First-principles data

gas-phase dissociation GaMe2(dmp)⁺ → GaMe2 + dmp⁺ (rearranged), dmp: 3-dimethylaminopropyl
functional: ωB97M-V//ωB97X-D3(BJ)
remark: not checked against measurements
dissociation energy at 0 K: 1.45 eV